Calculated properties

Compound & Symmetry & Functional & Net moment [μB/atom] \\
\hline
Zn$_2$AlSbSe$_2$ & Imm2 & r²SCAN & 0.00 \\
Rb$_2$Te$_3$ & Cmc2$_1$ & r2SCAN+rVV10 & 0.00 \\
Lu4Hf3S12 & C2/m & r2SCAN+D4 & 0.00 \\
BiScHfGeSe6 & Pmn21 & r2SCAN+D4 & 0.00 \\
CaRhGe$_3$ & Pm-3n & r²SCAN & 0.00 \\
Al$_{28}$SiC$_{20}$ & R-3 & SCAN & 0.00 \\
Mg$_3$Se$_2$S & Immm & r2SCAN+rVV10 & 0.00 \\
Cd$_3$B$_2$S$_6$ & R-3 & r2SCAN+rVV10 & 0.00 \\
LiBaAgGeS$_4$ & P-42$_1$m & r2SCAN+rVV10 & 0.00 \\
CsHf$_2$S$_4$ & P2$_1$/m & r²SCAN & 0.00 \\
Cu$_{16}$Zn$_7$InSn$_8$NTe$_7$Se$_{24}$ & Cm & HSEsol & 0.00 \\
Rb$_4$MgW$_2$O$_6$F$_6$ & R-3m & r²SCAN & 0.00 \\
CsCa$_7$W$_8$O$_{31}$F & P1 & r2SCANh & 0.00 \\
Ni$_{12}$Zn$_9$Sn$_2$Ge & Cm & r²SCAN & 0.00 \\
Ce$_8$Pt$_2$HfO$_{20}$ & C2 & r2SCAN+U & 0.00 \\
LuAl$_3$Te$_6$ & P-31c & r2SCAN+rVV10 & 0.00 \\